Calculated properties

According to ωB97M-V/C-PCM//B3LYP-D4, the aqueous cleavage of the Ge-O bond of Ge(GeH3)(OH)2-OGeH3 (a cluster model of germanium's native oxide) by F⁻ (3 further explicit waters, etchant at 1 mol/L, associative path) (remark: this method missed its lab check; the change with temperature is unreliable) has a decadic logarithm of the Eyring–Polanyi rate per bond in s⁻¹ at 80 °C with etchant at 1 mol dm⁻³ of 2.1. According to LC-ωPBE-D3(BJ)/SMD//B3LYP-D4, the aqueous cleavage of the Si-O bond of Si(OSiH3)F2-OSiH3 (a cluster model of SiO2) by F⁻ (1 further explicit water, etchant at 1 mol/L, associative path) (remark: this method missed its lab check; the change with temperature is unreliable; with so few waters the barrier may be far off) has a decadic logarithm of the Eyring–Polanyi rate per bond in s⁻¹ at 80 °C with etchant at 1 mol dm⁻³ of 0.2. According to r2SCAN-D4/SMD//B3LYP-D4, H2O2/HCl oxidation of the Ge-H bond in the SiGe cluster model Ge(SiH3)3-H, in water (3 further explicit waters, etchant at 1 mol/L, its parts already together, one-step oxidation) (remark: this method missed its lab check; the change with temperature is unreliable; ωB97M-V's barriers for Ge and SiGe are far above those from measured etch rates) has a lg(k/s⁻¹) per bond from Eyring theory at 80 °C and c(preassociated etchant) = 1 mol/L of 0.4. According to r2SCAN-D4/SMD//B3LYP-D4, Ta–N bond scission by HF(aq) in the TaO(OH)2-NHTaO(OH)2 cluster model of an oxidized Ta nitride surface (3 further explicit waters, etchant at 1 mol/L, a path on which the metal first binds the new group) (remark: this method missed its lab check; the change with temperature is unreliable; the metal has fewer neighbors than in many solids, so may react far more easily than its film; the metal may hold too few waters; ωB97M-V's barriers on metals are below measured ones; forms with a further bridge, which can be much lower, were left out) has a decadic logarithm of the Eyring–Polanyi rate per bond in s⁻¹ at 80 °C with etchant at 1 mol dm⁻³ of 5.8. At the LC-ωPBE-D3(BJ)/SMD//B3LYP-D4 level, aqueous Si–H bond cleavage in Si(OH)3-H by H2O with the assistance of NH3 (3 further explicit waters, etchant at 1 mol/L, associative path) (remark: this method missed its lab check; the change with temperature is unreliable) shows a decadic logarithm of the Eyring–Polanyi rate per bond in s⁻¹ at 80 °C with etchant at 1 mol dm⁻³ of -0.3. According to PBE0-D3(BJ)/SMD//B3LYP-D4, the aqueous cleavage of the Si-O bond of Si(OSiH3)F2-OSiH3 (a cluster model of SiO2) by OH⁻ (6 further explicit waters, etchant at 1 mol/L, associative path) (remark: this method missed its lab check; the change with temperature is unreliable) has a decadic logarithm of the Eyring–Polanyi rate per bond in s⁻¹ at 80 °C with etchant at 1 mol dm⁻³ of 2.7. According to ωB97M-V/C-PCM//B3LYP-D4, the aqueous cleavage of the Si-O bond of Si(OSiH3)F2-OSiH3 (a cluster model of SiO2) by HF2⁻ (no further explicit waters, etchant at 1 mol/L, associative path) (remark: this method missed its lab check; the change with temperature is unreliable; with so few waters the barrier may be far off) has a decadic logarithm of the Eyring–Polanyi rate per bond in s⁻¹ at 80 °C with etchant at 1 mol dm⁻³ of 2.4. At the PBE0-D3(BJ)/SMD//B3LYP-D4 level, the oxidative attack of H2SO5 on the Si–Ge bond of the SiH(GeH3)2–GeH3 cluster model of SiGe in water (3 further explicit waters, etchant at 1 mol/L, its parts already together, one-step oxidation) (remark: this method missed its lab check; the change with temperature is unreliable; another saddle is lower in this method; ωB97M-V's barriers for Ge and SiGe are far above those from measured etch rates) shows a lg(k/s⁻¹) per bond from Eyring theory at 80 °C and c(preassociated etchant) = 1 mol/L of -7.5 and a lg(k/s⁻¹) per bond from Eyring theory at 130 °C and c(preassociated etchant) = 1 mol/L of -6.2. At the r2SCAN-D4/SMD//B3LYP-D4 level, the aqueous reaction of water with the SiGe model cluster SiH(GeH3)2-OH that breaks the Si–O bond (3 further explicit waters, in pure water, associative path) (remark: this method missed its lab check; the change with temperature is unreliable) shows a log10 of the Eyring rate constant per bond (s⁻¹) in pure water at 80 °C of 0.1 and a log10 of the Eyring rate constant per bond (s⁻¹) in pure water at 160 °C of 0.9. At the ωB97M-V/SMD//B3LYP-D4 level, H3PO4-promoted Si–O bond cleavage by water in the hafnium silicate cluster Si(OH)3-OHf(OH)3 in aqueous solution (3 further explicit waters, etchant at 1 mol/L, associative path) (remark: this method missed its lab check; the metal has fewer neighbors than in many solids, so may react far more easily than its film; the metal may hold too few waters; forms with a further bridge, which can be much lower, were left out) shows a decadic logarithm of the Eyring–Polanyi rate per bond in s⁻¹ at 25 °C with etchant at 1 mol dm⁻³ of -1.5. At the ωB97M-V/C-PCM//B3LYP-D4 level, hydrolysis of the B-O bond in B(OH)2-OSi(OH)3 (a borosilicate glass cluster model) by water in aqueous solution (4 further explicit waters, in pure water, associative path) (remark: this method missed its lab check; the change with temperature is unreliable) shows a log10 of the Eyring rate constant per bond (s⁻¹) in pure water at 80 °C of 1.8 and a log10 of the Eyring rate constant per bond (s⁻¹) in pure water at 160 °C of 1.8. According to r2SCAN-D4/SMD//B3LYP-D4, the aqueous cleavage of the Ge-Si bond of Ge(SiH3)(OH)2-SiH3 (a cluster model of SiGe) by OH⁻ (1 further explicit water, etchant at 1 mol/L, associative path) (remark: this method missed its lab check; the change with temperature is unreliable; with so few waters the barrier may be far off; ωB97M-V's barriers for Ge and SiGe are far above those from measured etch rates) has a decadic logarithm of the Eyring–Polanyi rate per bond in s⁻¹ at 80 °C with etchant at 1 mol dm⁻³ of 2.5. At the r2SCAN-D4/SMD//B3LYP-D4 level, the aqueous TaO(OH)2-OTaO(OH)2 + HF reaction (Ta–O cleavage, Ta2O5 cluster model) (3 further explicit waters, etchant at 1 mol/L, a path on which the metal first binds the new group) (remark: this method missed its lab check; the change with temperature is unreliable; the metal has fewer neighbors than in many solids, so may react far more easily than its film; the metal may hold too few waters; ωB97M-V's barriers on metals are below measured ones; forms with a further bridge, which can be much lower, were left out) shows a decadic logarithm of the Eyring–Polanyi rate per bond in s⁻¹ at 80 °C with etchant at 1 mol dm⁻³ of 3.3. At the r2SCAN-D4/SMD//B3LYP-D4 level, the aqueous cleavage of the Sn-O bond of Sn(OH)3-OIn(OH)2(H2O) (a cluster model of an oxide of In, Ga, Zn or Sn, such as IGZO or ITO) by HCl (3 further explicit waters, etchant at 1 mol/L, its parts already together, a path on which the metal first binds the new group) (remark: this method missed its lab check; the change with temperature is unreliable; the metal has fewer neighbors than in many solids, so may react far more easily than its film; the metal may hold too few waters; ωB97M-V's barriers on metals are below measured ones; forms with a further bridge, which can be much lower, were left out) shows a lg(k/s⁻¹) per bond from Eyring theory at 80 °C and c(preassociated etchant) = 1 mol/L of 5.4. According to r2SCAN-D4/SMD//B3LYP-D4, the aqueous cleavage of the Si-H bond of Si-H on the dimer of a nine-atom cage cut from Si(100) and capped with H (a cluster model of silicon) by acid hydrolysis with H3O⁺ (3 further explicit waters, etchant at 1 mol/L, direct path with no adduct) (remark: this method missed its lab check; the change with temperature is unreliable; probably too high, as the hydronium must stay beside the bond) has a decadic logarithm of the Eyring–Polanyi rate per bond in s⁻¹ at 80 °C with etchant at 1 mol dm⁻³ of -11.7 and a decadic logarithm of the Eyring–Polanyi rate per bond in s⁻¹ at 160 °C with etchant at 1 mol dm⁻³ of -8.9. According to DLPNO-CCSD(T)/CBS//B3LYP-D4 plus ωB97M-V/SMD solvation, the antimony-doped silicon cluster model SiF3–SbH2 undergoing Si–Sb bond cleavage by OH⁻ (aq) (3 further explicit waters, etchant at 1 mol/L, associative path) (remark: this method missed its lab check; the change with temperature is unreliable) has a decadic logarithm of the Eyring–Polanyi rate per bond in s⁻¹ at 80 °C with etchant at 1 mol dm⁻³ of 5.8. At the ωB97M-V/C-PCM//B3LYP-D4 level, the HCl-mediated splitting of the Sc–O bond in the Sc(OH)2(H2O)-OSi(OH)3 cluster model of scandium silicate in aqueous media (3 further explicit waters, etchant at 1 mol/L, its parts already together, a path on which the metal first binds the new group) (remark: this method missed its lab check; the change with temperature is unreliable; the metal has fewer neighbors than in many solids, so may react far more easily than its film; the metal may hold too few waters; ωB97M-V's barriers on metals are below measured ones; forms with a further bridge, which can be much lower, were left out) shows a lg(k/s⁻¹) per bond from Eyring theory at 80 °C and c(preassociated etchant) = 1 mol/L of 3.5. According to r2SCAN-D4/SMD//B3LYP-D4, the aqueous cleavage of the Ge-O bond of GeH2(GeH3)-OH (a cluster model of germanium) by F⁻ (3 further explicit waters, etchant at 1 mol/L, associative path) (remark: this method missed its lab check; the change with temperature is unreliable; rough, as its top isn't a saddle) has a decadic logarithm of the Eyring–Polanyi rate per bond in s⁻¹ at 80 °C with etchant at 1 mol dm⁻³ of -0.2. At the LC-ωPBE-D3(BJ)/SMD//B3LYP-D4 level, the aqueous cleavage of the Zr-O bond of Zr(OH)F2-OZr(OH)3 (a cluster model of ZrO2) by acid hydrolysis with H3O⁺ (3 further explicit waters, etchant at 1 mol/L, hydrolysis) (remark: this method missed its lab check; the change with temperature is unreliable; the metal has fewer neighbors than in many solids, so may react far more easily than its film; the metal may hold too few waters; ωB97M-V's barriers on metals are below measured ones; forms with a further bridge, which can be much lower, were left out) shows a decadic logarithm of the Eyring–Polanyi rate per bond in s⁻¹ at 80 °C with etchant at 1 mol dm⁻³ of 4.8 and a decadic logarithm of the Eyring–Polanyi rate per bond in s⁻¹ at 160 °C with etchant at 1 mol dm⁻³ of 6.2. At the DLPNO-CCSD(T)/CBS//B3LYP-D4 plus ωB97M-V/SMD solvation level, the aqueous reaction of water with the SiO2 model cluster SiF3-OSiH3 that breaks the Si–O bond (4 further explicit waters, in pure water, associative path) (remark: this method missed its lab check; the change with temperature is unreliable) shows a log10 of the Eyring rate constant per bond (s⁻¹) in pure water at 80 °C of 5.4 and a log10 of the Eyring rate constant per bond (s⁻¹) in pure water at 160 °C of 5.3. According to LC-ωPBE-D3(BJ)/SMD//B3LYP-D4, the aqueous cleavage of the Si-O bond of Si(CH3)(OH)2-OSi(OH)3 (a cluster model of a low-k organosilicate) by H3PO4 with H3O⁺ (3 further explicit waters, etchant at 1 mol/L, its parts already together, associative path) (remark: this method missed its lab check; the change with temperature is unreliable) has a lg(k/s⁻¹) per bond from Eyring theory at 80 °C and c(preassociated etchant) = 1 mol/L of -0.6 and a lg(k/s⁻¹) per bond from Eyring theory at 160 °C and c(preassociated etchant) = 1 mol/L of -0.1. According to LC-ωPBE-D3(BJ)/SMD//B3LYP-D4, the aqueous-phase oxidation of the silicon–germanium bond in SiH(GeH3)(OH)-GeH3 (a model cluster for SiGe) using H2O2 as the oxidant along with HCl (3 further explicit waters, etchant at 1 mol/L, its parts already together, multistep oxidation) (remark: this method missed its lab check; the change with temperature is unreliable; ωB97M-V's barriers for Ge and SiGe are far above those from measured etch rates) has a lg(k/s⁻¹) per bond from Eyring theory at 80 °C and c(preassociated etchant) = 1 mol/L of -5.2. At the LC-ωPBE-D3(BJ)/SMD//B3LYP-D4 level, Si–O scission in Si(OH)F2-OH by H2F3⁻(aq) (3 further explicit waters, etchant at 1 mol/L, associative path) (remark: this method missed its lab check; the change with temperature is unreliable) shows a decadic logarithm of the Eyring–Polanyi rate per bond in s⁻¹ at 80 °C with etchant at 1 mol dm⁻³ of 6.4. At the PBE0-D3(BJ)/SMD//B3LYP-D4 level, SiGe oxide etching by OH⁻(aq) (cluster Ge(OH)3-OSiH3, Ge-O bond broken) (no further explicit waters, etchant at 1 mol/L, associative path) (remark: this method missed its lab check; the change with temperature is unreliable; with so few waters the barrier may be far off) shows a decadic logarithm of the Eyring–Polanyi rate per bond in s⁻¹ at 80 °C with etchant at 1 mol dm⁻³ of 6.1.